First-principles data

With DFT (LDA), we obtain for aluminium monosulfide [No. 194] (under 6 GPa) a computed band-gap energy of 0.82 eV.